Calculated properties

Crystal  Case  Functional  Remark  Result
O vacancy in amorphous In–Ga–O with a cation ratio In:Ga of 2:1  180-atom sample no. 6  HISS + transition-state theory with r2SCAN prefactors  a learned potential made the glass; not checked against measurements; the highest saddle's energy is only estimated; corrected for the glass's own relaxation  log10 of the defect diffusion coefficient in cm²/s for charge state +2 at 100 °C -24.8; log10 of the defect diffusion coefficient in cm²/s for charge state +2 at 200 °C -19.7; log10 of the defect diffusion coefficient in cm²/s for charge state +2 at 300 °C -16.4; log10 of the defect diffusion coefficient in cm²/s for charge state +2 at 400 °C -14.1
vacant O site in low-density amorphous InGaZnO$_4$ (mass density 5.53 g/cm³)  mean over samples  HISS + transition-state theory with r2SCAN prefactors  a learned potential made the glass; not checked against measurements  log10 of the defect diffusion coefficient in cm²/s for charge state +2 at 100 °C -22.7; log10 of the defect diffusion coefficient in cm²/s for charge state +2 at 200 °C -18.1; log10 of the defect diffusion coefficient in cm²/s for charge state +2 at 300 °C -15.1; log10 of the defect diffusion coefficient in cm²/s for charge state +2 at 400 °C -13.0
O-site vacancy in amorphous quaternary In–Ga–Zn–O, In:Ga:Zn = 1:1:2  162-atom sample no. 6  HSE06 + transition-state theory with r2SCAN prefactors  a learned potential made the glass; not checked against measurements  log10 of the defect diffusion coefficient in cm²/s for charge state +2 at 100 °C -15.9; log10 of the defect diffusion coefficient in cm²/s for charge state +2 at 200 °C -12.8; log10 of the defect diffusion coefficient in cm²/s for charge state +2 at 300 °C -10.9; log10 of the defect diffusion coefficient in cm²/s for charge state +2 at 400 °C -9.5
O vacancy in amorphous In–Zn–O with a cation ratio In:Zn of 1:2  156-atom sample no. 3  HSE06 + transition-state theory with r2SCAN prefactors  a learned potential made the glass; not checked against measurements  log10 of the defect diffusion coefficient in cm²/s for charge state +2 at 100 °C -19.7; log10 of the defect diffusion coefficient in cm²/s for charge state +2 at 200 °C -15.9; log10 of the defect diffusion coefficient in cm²/s for charge state +2 at 300 °C -13.4; log10 of the defect diffusion coefficient in cm²/s for charge state +2 at 400 °C -11.7
O-site vacancy in amorphous quaternary In–Ga–Zn–O, In:Ga:Zn = 1:4:1  174-atom sample no. 5  HSE06 + transition-state theory with r2SCAN prefactors  a learned potential made the glass; not checked against measurements  log10 of the defect diffusion coefficient in cm²/s for charge state +2 at 100 °C -20.6; log10 of the defect diffusion coefficient in cm²/s for charge state +2 at 200 °C -16.4; log10 of the defect diffusion coefficient in cm²/s for charge state +2 at 300 °C -13.8; log10 of the defect diffusion coefficient in cm²/s for charge state +2 at 400 °C -12.0
H_i in amorphous Ga$_2$O$_3$  180-atom sample no. 8  HISS + transition-state theory with r2SCAN prefactors  a learned potential made the glass; the activation energy is too high, to judge by measurements; the highest saddle's energy is only estimated  log₁₀ D$_{eff}$ (cm² s⁻¹) at 100 °C, accounting for trapping in charge state -1, with the Fermi level at the conduction-band minimum -27.0; log₁₀ D$_{eff}$ (cm² s⁻¹) at 200 °C, accounting for trapping in charge state -1, with the Fermi level at the conduction-band minimum -21.7; log₁₀ D$_{eff}$ (cm² s⁻¹) at 300 °C, accounting for trapping in charge state -1, with the Fermi level at the conduction-band minimum -18.2; log₁₀ D$_{eff}$ (cm² s⁻¹) at 400 °C, accounting for trapping in charge state -1, with the Fermi level at the conduction-band minimum -15.7
amorphous indium gallium zinc oxide (In:Ga:Zn = 2:1:2 in atomic ratio) with interstitial hydrogen  161-atom sample no. 2  DD-PBE0 + transition-state theory with r2SCAN prefactors  a learned potential made the glass; the activation energy is too high, to judge by measurements  log10 of the defect diffusion coefficient in cm²/s for charge state +1 at 100 °C -21.5; log10 of the defect diffusion coefficient in cm²/s for charge state +1 at 200 °C -17.1; log10 of the defect diffusion coefficient in cm²/s for charge state +1 at 300 °C -14.3; log10 of the defect diffusion coefficient in cm²/s for charge state +1 at 400 °C -12.2
O vacancy in amorphous In–Zn–O with a cation ratio In:Zn of 1:5  mean over samples  HSE06 (relaxed in HSE06) + transition-state theory with r2SCAN prefactors  a learned potential made the glass; not checked against measurements  log10 of the defect diffusion coefficient in cm²/s for charge state +2 at 100 °C -18.4; log10 of the defect diffusion coefficient in cm²/s for charge state +2 at 200 °C -14.7; log10 of the defect diffusion coefficient in cm²/s for charge state +2 at 300 °C -12.3; log10 of the defect diffusion coefficient in cm²/s for charge state +2 at 400 °C -10.6
amorphous indium gallium zinc oxide (In:Ga:Zn = 4:1:1 in atomic ratio) with interstitial hydrogen  mean over samples  DD-PBE0 + transition-state theory with r2SCAN prefactors  a learned potential made the glass; the activation energy is too high, to judge by measurements  log10 of the defect diffusion coefficient in cm²/s for charge state +1 at 100 °C -19.6; log10 of the defect diffusion coefficient in cm²/s for charge state +1 at 200 °C -15.8; log10 of the defect diffusion coefficient in cm²/s for charge state +1 at 300 °C -13.2; log10 of the defect diffusion coefficient in cm²/s for charge state +1 at 400 °C -11.4
an O vacancy in amorphous Ga-Zn oxide (Ga:Zn = 1:2)  156-atom sample no. 3  r2SCAN + transition-state theory  a learned potential made the glass; not checked against measurements; corrected for the glass's own relaxation  log₁₀ D$_{eff}$ (cm² s⁻¹) at 100 °C, accounting for trapping in charge state 0, with the Fermi level at the conduction-band minimum -20.8; log₁₀ D$_{eff}$ (cm² s⁻¹) at 200 °C, accounting for trapping in charge state 0, with the Fermi level at the conduction-band minimum -16.6; log₁₀ D$_{eff}$ (cm² s⁻¹) at 300 °C, accounting for trapping in charge state 0, with the Fermi level at the conduction-band minimum -13.9; log₁₀ D$_{eff}$ (cm² s⁻¹) at 400 °C, accounting for trapping in charge state 0, with the Fermi level at the conduction-band minimum -12.0
O vacancy in amorphous Ga–Zn–O with a cation ratio Ga:Zn of 5:1  174-atom sample no. 4  DD-PBE0 + transition-state theory with r2SCAN prefactors  a learned potential made the glass; not checked against measurements  log10 of the defect diffusion coefficient in cm²/s for charge state +2 at 100 °C -20.7; log10 of the defect diffusion coefficient in cm²/s for charge state +2 at 200 °C -16.7; log10 of the defect diffusion coefficient in cm²/s for charge state +2 at 300 °C -14.0; log10 of the defect diffusion coefficient in cm²/s for charge state +2 at 400 °C -12.2
an O vacancy in amorphous In-Zn oxide (In:Zn = 1:3)  153-atom sample no. 1  HSE06 (relaxed in HSE06) + transition-state theory with r2SCAN prefactors  a learned potential made the glass; not checked against measurements  log₁₀ D$_{eff}$ (cm² s⁻¹) at 100 °C, accounting for trapping in charge state 0, with the Fermi level at the conduction-band minimum -13.2; log₁₀ D$_{eff}$ (cm² s⁻¹) at 200 °C, accounting for trapping in charge state 0, with the Fermi level at the conduction-band minimum -10.7; log₁₀ D$_{eff}$ (cm² s⁻¹) at 300 °C, accounting for trapping in charge state 0, with the Fermi level at the conduction-band minimum -9.2; log₁₀ D$_{eff}$ (cm² s⁻¹) at 400 °C, accounting for trapping in charge state 0, with the Fermi level at the conduction-band minimum -8.2
H interstitial in amorphous In-Ga-O (In:Ga = 1:5)  180-atom sample no. 2  HSE06 + transition-state theory with r2SCAN prefactors  a learned potential made the glass; the activation energy is too high, to judge by measurements  log₁₀ D$_{eff}$ (cm² s⁻¹) at 100 °C, accounting for trapping in charge state -1, with the Fermi level at the conduction-band minimum -19.3; log₁₀ D$_{eff}$ (cm² s⁻¹) at 200 °C, accounting for trapping in charge state -1, with the Fermi level at the conduction-band minimum -15.7; log₁₀ D$_{eff}$ (cm² s⁻¹) at 300 °C, accounting for trapping in charge state -1, with the Fermi level at the conduction-band minimum -13.4; log₁₀ D$_{eff}$ (cm² s⁻¹) at 400 °C, accounting for trapping in charge state -1, with the Fermi level at the conduction-band minimum -11.8
O-site vacancy in amorphous quaternary In–Ga–Zn–O, In:Ga:Zn = 1:2:1  171-atom sample no. 1  DD-PBE0 + transition-state theory with r2SCAN prefactors  a learned potential made the glass; not checked against measurements  log₁₀ D$_{eff}$ (cm² s⁻¹) at 100 °C, accounting for trapping in charge state 0, with the Fermi level at the conduction-band minimum -28.9; log₁₀ D$_{eff}$ (cm² s⁻¹) at 200 °C, accounting for trapping in charge state 0, with the Fermi level at the conduction-band minimum -22.7; log₁₀ D$_{eff}$ (cm² s⁻¹) at 300 °C, accounting for trapping in charge state 0, with the Fermi level at the conduction-band minimum -18.7; log₁₀ D$_{eff}$ (cm² s⁻¹) at 400 °C, accounting for trapping in charge state 0, with the Fermi level at the conduction-band minimum -15.8
O-site vacancy in amorphous quaternary In–Ga–Zn–O, In:Ga:Zn = 1:3:6  154-atom sample no. 8  HSE06 (relaxed in HSE06) + transition-state theory with r2SCAN prefactors  a learned potential made the glass; not checked against measurements  log₁₀ D$_{eff}$ (cm² s⁻¹) at 100 °C, accounting for trapping in charge state 0, with the Fermi level at the conduction-band minimum -17.0; log₁₀ D$_{eff}$ (cm² s⁻¹) at 200 °C, accounting for trapping in charge state 0, with the Fermi level at the conduction-band minimum -13.8; log₁₀ D$_{eff}$ (cm² s⁻¹) at 300 °C, accounting for trapping in charge state 0, with the Fermi level at the conduction-band minimum -11.6; log₁₀ D$_{eff}$ (cm² s⁻¹) at 400 °C, accounting for trapping in charge state 0, with the Fermi level at the conduction-band minimum -10.1
amorphous indium gallium zinc oxide (In:Ga:Zn = 5:1:6 in atomic ratio) with interstitial hydrogen  162-atom sample no. 5  DD-PBE0 + transition-state theory with r2SCAN prefactors  a learned potential made the glass; the activation energy is too high, to judge by measurements  log10 of the defect diffusion coefficient in cm²/s for charge state +1 at 100 °C -15.7; log10 of the defect diffusion coefficient in cm²/s for charge state +1 at 200 °C -12.7; log10 of the defect diffusion coefficient in cm²/s for charge state +1 at 300 °C -10.7; log10 of the defect diffusion coefficient in cm²/s for charge state +1 at 400 °C -9.4
amorphous indium gallium zinc oxide (In:Ga:Zn = 3:1:2 in atomic ratio) with interstitial hydrogen  mean over samples  HISS + transition-state theory with r2SCAN prefactors  a learned potential made the glass; the activation energy is too high, to judge by measurements  log₁₀ D$_{eff}$ (cm² s⁻¹) at 100 °C, accounting for trapping in charge state -1, with the Fermi level at the conduction-band minimum -18.4; log₁₀ D$_{eff}$ (cm² s⁻¹) at 200 °C, accounting for trapping in charge state -1, with the Fermi level at the conduction-band minimum -14.8; log₁₀ D$_{eff}$ (cm² s⁻¹) at 300 °C, accounting for trapping in charge state -1, with the Fermi level at the conduction-band minimum -12.5; log₁₀ D$_{eff}$ (cm² s⁻¹) at 400 °C, accounting for trapping in charge state -1, with the Fermi level at the conduction-band minimum -10.8
interstitial H in amorphous Ga-Zn oxide (Ga:Zn = 1:1)  162-atom sample no. 3  HSE06 + transition-state theory with r2SCAN prefactors  a learned potential made the glass; the activation energy is too high, to judge by measurements; the highest saddle's energy is only estimated  log₁₀ D$_{eff}$ (cm² s⁻¹) at 100 °C, accounting for trapping in charge state -1, with the Fermi level at the conduction-band minimum -18.6; log₁₀ D$_{eff}$ (cm² s⁻¹) at 200 °C, accounting for trapping in charge state -1, with the Fermi level at the conduction-band minimum -14.8; log₁₀ D$_{eff}$ (cm² s⁻¹) at 300 °C, accounting for trapping in charge state -1, with the Fermi level at the conduction-band minimum -12.4; log₁₀ D$_{eff}$ (cm² s⁻¹) at 400 °C, accounting for trapping in charge state -1, with the Fermi level at the conduction-band minimum -10.6